First-principles data

r²SCAN run on InGaZnO₄ quenched into the amorphous state at 270 K ps⁻¹, Zn atom (bonded to 4 O; 3.92 Å from the defect) at an O vacancy (charge +2; the missing O was bonded to 2 Ga and 1 Zn; nearest metals Ga at 2.1 Å, Ga at 2.7 Å, Zn at 2.7 Å, Ga at 3.4 Å and Zn at 3.9 Å) (remark: such values missed their lab check; a learned potential made the glass) finished: quadrupole coupling C_Q of ⁶⁷Zn = -26.3 MHz, field-gradient asymmetry η = 0.10